First-principles data

Q: What does r2SCAN+U+rVV10 give for InCr(BO3)2 [R-3, rhombohedral]?
A: The bulk modulus K is 198 GPa.

Task: estimate the r2SCAN result for α-La(IO3)3.
Answer: bulk modulus K 41 GPa

Task: estimate the r2SCAN result for HfTi2Ge [Cmcm, orthorhombic].
Answer: bulk modulus K 130 GPa

Q: What does r2SCAN give for HfTi2O [Cmmm, orthorhombic]?
A: The bulk modulus K is 161 GPa.

Task: estimate the r2SCAN result for InGaTe [P3m1, trigonal].
Answer: bulk modulus K 30 GPa

Q: What does r2SCAN give for Sc3SiC [P4/mbm, tetragonal]?
A: The bulk modulus K is 114 GPa.

Q: What does r2SCAN give for Mn2Fe5 [P-1, triclinic]?
A: The bulk modulus K is 123 GPa.

Task: estimate the r2SCAN result for NiTaO4 [I41md].
Answer: bulk modulus K 203 GPa

Task: estimate the r2SCAN+rVV10 result for Dy2GeO5 [C2/c, monoclinic].
Answer: bulk modulus K 86 GPa

Q: What does r2SCAN+rVV10 give for Mg3MnTe4 [P-3m1, trigonal]?
A: The bulk modulus K is 53 GPa.

Q: What does r2SCAN+rVV10 give for Y2HfO5 [Cmcm]?
A: The bulk modulus K is 156 GPa.

Task: estimate the r2SCAN result for LuNiAl2 [Cmcm, orthorhombic].
Answer: bulk modulus K 106 GPa

Q: What does r2SCAN+U+rVV10 give for PbMn2Cl6 [P-31m, trigonal]?
A: The bulk modulus K is 41 GPa.

Task: estimate the r2SCAN result for LaAg10Zn2 [Fmmm, orthorhombic].
Answer: bulk modulus K 93 GPa

Task: estimate the r2SCAN result for PbSc4Te3 [I4/mmm, tetragonal].
Answer: bulk modulus K 65 GPa

Q: What does r2SCAN give for SrNiIn4 [Cmcm, orthorhombic]?
A: The bulk modulus K is 56 GPa.

Q: What does r2SCAN give for TbAl2 [Fd-3m]?
A: The bulk modulus K is 86 GPa.

Q: What does r2SCAN give for La2NiN [Cmcm, orthorhombic]?
A: The bulk modulus K is 82 GPa.

Q: What does r2SCAN+rVV10 give for Sc2SiS [Cmcm, orthorhombic]?
A: The bulk modulus K is 107 GPa.

Task: estimate the r2SCAN result for monoclinic palladium diselenide.
Answer: bulk modulus K 54 GPa

Q: What does r2SCAN give for Zn2Al2O5 [R3m, rhombohedral]?
A: The bulk modulus K is 194 GPa.

Task: estimate the r2SCAN result for CaTiTeO6 [P312, trigonal].
Answer: bulk modulus K 111 GPa

Q: What does r2SCAN+rVV10 give for D022 niobium trialuminide?
A: The bulk modulus K is 138 GPa.

Q: What does r2SCAN give for Th5SiS4 [Immm, orthorhombic]?
A: The bulk modulus K is 114 GPa.